Calculated properties

one Sb atom on free-standing 1L 1H-MoS2 with a 21.8°-misoriented 5-7 tilt boundary with Mo-Mo bonds | r2SCAN+rVV10 (remark: this method missed its lab check; the saddle is unconfirmed) | saddle-point energy for permeation relative to the free atom: 0.39 eV | formation energy of the pass-through transition state, referenced to bulk Sb: 3.18 eV | ΔETS for passing through the sheet (ref. adatom on pristine sheet): 0.67 eV
cubic yttrium(III) oxide (space group Ia-3, #206), O monovacancy, total spin moment of 0 μB in the +2 charge state and 1 μB in the +1 charge state | HSE06 (remark: such barriers missed their lab check, and real ones can be far lower) | electron capture barrier Eb (classical, CCD, initial charge state q = +2): 0.65 eV | Marcus barrier height for electron trapping at the defect with charge +2: 0.60 eV
the gas-phase dissociative electron attachment e⁻ + NMe2Pr → CH3NCH2CH2CH3 + CH3⁻, parent molecule: N,N-dimethylpropylamine | PBE0-D3(BJ)//ωB97X-D3(BJ) (remark: not checked against measurements) | Eth (thermochemical, 0 K): 3.19 eV
α-quartz silicon dioxide (space group P3221, #154), interstitial Ir atom, spin magnetic moments of 0 and 1 μB in charge states -1 and -2, respectively, metastable in charge state -1 | DD-r2SCAN (remark: such barriers missed their lab check, and real ones can be far lower) | electron capture barrier Eb (classical, CCD, initial charge state q = -1): 0.16 eV | Marcus barrier height for electron trapping at the defect with charge -1: 0.26 eV
c-elemental silicon, defect pair of an interstitial O atom and N at a substitutional site, charge -1, atom: O with 2 Si at 1.62 to 1.64 Å, part of the defect | PBEsol ΔSCF on r2SCAN geometries (remark: such values missed their lab check; one k-point can split like atoms by about 0.3 eV) | O 1s BE shift referenced to the O_i defect with charge 0: 0.00 eV
wurtzite gallium(III) nitride (space group P63mc, #186), nitrogen–gallium divacancy, charge +1, spin 1/2, about C1 symmetry, nucleus: N with 3 Ga at 1.92 to 1.93 Å, with the most spin | PBEsol on HSE06 geometries | a_iso(¹⁴N): 23.7 MHz | axial part b of the ¹⁴N hyperfine interaction (A∥ = a_iso + 2b): 27.8 MHz | ¹⁴N NQCC: 2.22 MHz | integrated spin magnetization in the atom's Voronoi volume: 0.614 electrons
gaseous In(allyl)Me, name: (allyl)(methyl)indium | binary-encounter-Bethe (BEB) theory on Hartree-Fock orbitals with an ωB97M-V threshold (remark: not checked against measurements) | electron-impact total ionization cross section (TICS) at 50 eV: 14.5 Å² | electron-impact total ionization cross section (TICS) at 70 eV: 15.1 Å² | electron-impact total ionization cross section (TICS) at 100 eV: 14.6 Å² | electron-impact total ionization cross section (TICS) at 200 eV: 11.6 Å² | electron-impact total ionization cross section (TICS) at 500 eV: 6.87 Å² | electron-impact total ionization cross section (TICS) at 1000 eV: 4.20 Å²
Ga4YLi (space group P-6m2, #187), crystal structure from r2SCAN | PBEsol + Boltzmann transport with a constant mean free path (remark: not checked against measurements) | transverse orbital magnetoresistance Δρ/ρ at Bλ = 100 T nm (averaged over three axes): 2.5 % | transverse orbital magnetoresistance Δρ/ρ at Bλ = 1000 T nm (averaged over three axes): 120 % | orbital LMR at B × MFP = 100 T nm (mean of three axes): 0.33 % | orbital LMR at B × MFP = 1000 T nm (mean of three axes): 6.1 %
gas-phase reaction AsH2(NCO) → AsH2 + NCO | a collision-limit estimate on ωB97M-V//PBE0-D3(BJ) (remark: not checked against measurements) | log10 of an upper bound on the high-pressure rate constant in s⁻¹ at 200 °C: -16.0 | log10 of an upper bound on the high-pressure rate constant in s⁻¹ at 300 °C: -10.1 | log10 of an upper bound on the high-pressure rate constant in s⁻¹ at 400 °C: -6.0
3C-carborundum (space group F-43m, #216), defect pair of a C monovacancy and a N-on-C substitution, lowest-energy configuration for each charge state | HSE06 (remark: not checked against measurements) | (0/-1) charge transition level above the VBM at -1.5% hydrostatic volume change: 2.186 eV | (0/-1) charge transition level above the VBM at +1.5% hydrostatic volume change: 2.142 eV | Fermi level above EV at which the stable charge state changes between 0 and -1, for the lowest-energy defect orientation at -1% strain under uniaxial stress along [110]: 2.099 eV | Fermi level above EV at which the stable charge state changes between 0 and -1, for the lowest-energy defect orientation at +1% strain under uniaxial stress along [110]: 2.124 eV
gaseous InMe2(SiCl3), name: dimethyl(trichlorosilyl)indium | ωB97M-V without VV10//ωB97X-D3(BJ) (remark: not checked against measurements) | orientationally averaged static electronic polarizability: 19.8 Å³
gas-phase EI fragmentation pathway WO(OH)2 + e⁻ → W(OH)2 + O⁺ + 2e⁻ | CCSD(T)//ωB97X-D3(BJ) (remark: not checked against measurements; a ground state's spin is unsure) | Eth (thermochemical, 0 K): 21.12 eV
the aqueous conversion of [Sr(C2H4O7P2)(H2O)5]²⁻ (distorted square antiprismatic, singlet, ligand bound by 1 alcohol OH and 2 phosphoryl O, protonated at coordinated alcohol O) to [Sr(C2H5O7P2)(OH)(H2O)6]²⁻ (square antiprismatic, singlet, ligand bound by 1 phosphoryl O, protonated at alcohol O and phosphoryl O), balanced by liquid water; ligand, in any protonation state: 1-hydroxyethane-1,1-diphosphonate | ωB97M-V/SMD//B3LYP-D4 with no outer waters (remark: not checked against measurements) | standard Gibbs energy change (ΔG°, 25 °C): 46.7 kJ/mol
gas-phase dissociative ionization e⁻ + Co(NH2)(chd) → Co(chd)⁺ + NH2 + 2 e⁻, chd: 1,3-cyclohexadiene | r2SCAN-D4//ωB97X-D3(BJ) (remark: not checked against measurements; a ground state's spin is unsure) | Eth (thermochemical, 0 K): 9.50 eV
gaseous CoI(CO)2⁺, quartet, cation of: dicarbonyliodocobalt | B2GP-PLYP-D3(BJ)//ωB97X-D3(BJ) (remark: the doublet is spin-contaminated, so the true gap may differ much; a ground state's spin is unsure; an electronic state is unsure) | electronic energy difference E(doublet) − E(quartet): -0.40 eV
H-transfer step from adsorbed HCO to the Ir(111) surface, HCO* → CO* + H* | harmonic transition-state theory on rev-vdW-DF2 (remark: this method missed its lab check on barriers) | log10(k1/s⁻¹), forward step, T = 200 °C: 8.8 | log10(k1/s⁻¹), forward step, T = 300 °C: 9.6 | log10(k1/s⁻¹), forward step, T = 400 °C: 10.2 | log10(k_rev/s⁻¹) at 300 °C, per site at unit coverages: -1.5
gas-phase negative ion formation via e⁻ + WF4 → WF3⁻ + F | CCSD(T)//ωB97X-D3(BJ) (remark: not checked against measurements) | Eth (thermochemical, 0 K): 4.14 eV
SnZnCa (space group P63/mmc, #194), crystal structure from r2SCAN | PBEsol + Boltzmann transport with a constant mean free path (remark: the same calculation in r2SCAN missed its lab check; the mean Hall coefficient's sign depends on the scattering that is assumed; so anisotropic that a polycrystal's value can lie far from the mean) | low-field Hall coefficient R0 for H ∥ a at T = 295 K: -46.7 ×10⁻¹⁰ m³/C | ordinary Hall coefficient R0 in the low-field limit (T = 295 K, H ∥ c, negative for electrons): -7.19 ×10⁻¹⁰ m³/C | ordinary RH at 295 K (low-field limit, directional average, negative if electron-like): -33.5 ×10⁻¹⁰ m³/C
amorphous In-Zn oxide (In:Zn = 1:1), In atom (bonded to 5 O; to 6 O without the defect; 2.48 Å from the defect) at an O vacancy holding two H (charge +2; as one H on metal and a hydroxyl; the missing O was bonded to 2 In and 1 Zn; nearest metals Zn at 1.9 Å, In at 2.0 Å, In at 2.3 Å, In at 3.2 Å and In at 3.4 Å) | r²SCAN (remark: not checked against measurements; a learned potential made the glass; without the cell's charged background, about 0.2 eV higher per unit of positive charge; with the core hole its sign may differ) | initial-state ΔBE(In 1s) vs. the In mean in the defect-free film: 0.55 eV | initial-state indium 1s core-electron binding energy minus that of the same atom without the defect: 0.34 eV
one Br dopant at a first-layer Ru lattice site of the Ru(10-11) slab, relaxed Br position: off-site | r2SCAN+rVV10 on rescaled rev-vdW-DF2 geometries (remark: the same calculation in rev-vdW-DF2 missed its lab check on pure metals) | substitutional formation energy E_f (μ_Br from gaseous HBr minus 1/2 H2, μ_Ru from bulk solid Ru): -1.24 eV | segregation energy relative to the equivalent site 4.4 Å below the surface (negative if this site is favored): -5.78 eV
Hf(NMe2)4 adsorbed on Si0.5Ge0.5(100)-(2×1), with one Cl on each dimer atom, adsorbed as the whole molecule, 0.82 per square nanometre | r2SCAN+rVV10 (remark: not checked against measurements; one random arrangement of the alloy; at best metastable, as a reacted form is lower in r2SCAN+rVV10) | adsorption energy, negative when adsorption is favourable: -0.70 eV
gas-phase reaction Al(N(CH3)2)Cl2 → Al(N(CH3)2)Cl + Cl | rev-vdW-DF2//PBE0-D3(BJ) (remark: not checked against measurements) | molar reaction enthalpy at 298 K: 474.6 kJ/mol
HfF4(100) with one added HfF4 unit, reaction Hf(CH3)* + 3 F* → HfF3(CH3)(g) at the added Hf atom (originally bonded to 6 F), 1.52 nm² cell | RPBE//r2SCAN+rVV10 (remark: not checked against measurements) | etch product desorption energy: -0.28 eV
a-HfO2 functionalized with OH at 6.7 groups/nm², Si atom (in Cl3Si; bonded to 3 Cl, and to O of the surface) of reacted SiCl4 (split into Cl3Si (on O) and Cl (on Hf)), coverage = 0.84/nm2 | PBEsol ΔSCF on r2SCAN+rVV10 geometries (remark: not checked against measurements; one small patch, and a learned potential made the glass; other products may be lower) | Si 2p3/2 XPS peak shift in binding energy, referenced to Si with 4 bonded Cl neighbours in SiCl4 vapour: -2.22 eV
reaction CHC* → CH* + C* on Al/Sc-terminated Al3Sc(111) precovered with 13.8 Al per nm², surface cell area 1.16 nm² | harmonic transition-state theory on optB88-vdW//rev-vdW-DF2 (remark: the same calculation in rev-vdW-DF2 missed its lab check on clean surfaces' barriers; the barrier may be too high, as the path starts above the reactants' lowest state) | log10(k1/s⁻¹), forward step, T = 200 °C: 4.2 | log10(k1/s⁻¹), forward step, T = 300 °C: 5.8 | log10(k1/s⁻¹), forward step, T = 400 °C: 7.0 | log10(k_rev/s⁻¹) at 300 °C, per site at unit coverages: -3.7
the gas-phase dissociative ionization e⁻ + Rh(C5Me5)(CO)2 → Rh(C5Me5)(CO)⁺ + CO + 2 e⁻ | B2GP-PLYP-D3(BJ)//ωB97X-D3(BJ) (remark: not checked against measurements) | Eth (thermochemical, 0 K): 8.55 eV
Ce-doped monoclinic Hf0.5Zr0.5O2 (P21/c) with 6.25% of cation sites substituted, epitaxially strained to the (111) plane of the polar phase at +1% biaxial strain, in its own lowest-energy orientation, single Hf15Zr15Ce2O64 SQS | GGA-PBEsol (remark: not checked against measurements) | theoretical electronic band gap (counting any defect levels): 2.3 eV
clean Ge(001)-2×1, reaction Si2H6(g) → SiH3* + SiH3* (dissociative adsorption; the two halves go to the two atoms of one dimer) at whichever two nearby dimer atoms give the lowest path (bare Ge and bare Ge), 2.56 nm² cell | r2SCAN+rVV10 (remark: not checked against measurements) | adsorption energy before reaction (negative if bound): -0.54 eV | reaction energy with the separated reactants as the zero of energy, to the product: -1.96 eV
glassy InGaZnO4, In atom (bonded to 5 O; 2.55 Å from the defect) at interstitial H (charge +1; as a hydroxyl; nearest metals Ga at 2.3 Å, Zn at 2.5 Å, Zn at 2.5 Å, In at 2.6 Å and Zn at 2.7 Å) | LAK on r2SCAN geometries (remark: such values missed their lab check, which had only other elements; a learned potential made the glass) | C_Q(¹¹⁵In): 185 MHz
Si3N4/Al0.25Ga0.75N system (polar Al0.25Ga0.75N orientations), N atom (bonded to 1 Si at 1.91 Å and 3 Ga at 1.97 to 2.17 Å; 5.1 Å from the defect's centre; 0.6 Å into the Al0.25Ga0.75N from the interface at the N face (000-1) of Al0.25Ga0.75N) at an N vacancy (charge +3; 2.3 Å into the amorphous Si3N4 from the interface at the N face (000-1) of Al0.25Ga0.75N) in a stack | r2SCAN ΔSCF on HSE06 geometries (remark: atoms' shifts narrowly missed their lab check; one small model of the interface; includes a wider rearrangement of the stack) | N 1s binding energy minus its average over interior sites of the Al0.25Ga0.75N without the defect: 1.36 eV
anti-aligned PtSe2-on-HfS2 bilayer in the AbC AcB registry, stacking sequence read from the bottom up, capital letters denote anions, lattice-matched by strain | HSE06-D3(BJ) on r2SCAN+rVV10 geometries (remark: not checked against measurements) | electrostatic potential of the top vacuum region relative to the bottom one: -45.0 mV
magnesium aluminum oxide spinel, interstitial Na atom, growth conditions chosen to minimise the dopant's formation energy, Na chemical potential -0.04 eV referenced to the element | r2SCAN with HSE06 band edges (remark: a lower state may be missing; not checked against measurements) | formation energy in the +1 charge state with the Fermi level at the valence band maximum: -1.35 eV | formation energy ΔEf with the Fermi level at the center of the bandgap: 2.24 eV